Within r2SCAN, Au substituting for Ag in CaAg2Zn2 in I4/mmm (1 in 10) is found to have a cell parameter a of 4.221 Å, a c of 11.19 Å, a ⟨dNN⟩ (dopant site, 8-fold coordination) of 2.812 Å and an atomic volume change ΔΩ/Ω0 of -0.123 %.
Within r2SCAN, triclinic Pb8S5Se3 in P-1, triclinic is found to have a cell parameter a of 4.277 Å, a length of lattice vector b of 9.568 Å and a c of 11.32 Å.
Within r2SCAN, rhombohedral O3OsTl in R-3, rhombohedral is found to have a cell parameter a of 5.341 Å, a c of 20.51 Å, a mass density of 8.701 g/cc, a nearest-neighbor distance averaged over all atoms of 2.063 Å and a minimum atomic pair distance r_min of 1.948 Å.
Within PBEsol, GdCdGa in P31m is found to have a cell parameter a of 7.199 Å and a c of 4.360 Å.
A nickel-for-aluminum substitution (Ni_Al) (site 2 of 7) in monoclinic Al4Mo in Cm, monoclinic (1 out of 24) was studied in PBEsol, where its cell parameter a equals 5.224 Å, its length of lattice vector b equals 17.64 Å, its c equals 5.150 Å, its ⟨dNN⟩ (dopant site, 13-fold coordination) equals 2.852 Å and its atomic volume change ΔΩ/Ω0 equals -1.174 %.
Within r2SCAN, a platinum-for-palladium substitution (Pt_Pd) in tetragonal Fe2MnNi7Pd2 in P-4m2, tetragonal (1 out of 8) is found to have a cell parameter a of 3.618 Å, a c of 10.83 Å, a ⟨dNN⟩ (dopant site, 12-fold coordination) of 2.583 Å and an atomic volume change ΔΩ/Ω0 of 0.092 %.
Within r2SCAN, an iodine-for-tellurium substitution (I_Te) in tetragonal Sn3Te in P4/mmm, tetragonal (1 out of 8) is found to have a cell parameter a of 4.404 Å, a c of 6.261 Å, a ⟨dNN⟩ (dopant site, 6-fold coordination) of 3.230 Å and an atomic volume change ΔΩ/Ω0 of 1.213 %.
Within r2SCAN, filled skutterudite Co4Sb12Sn is found to have a cell parameter a of 9.138 Å.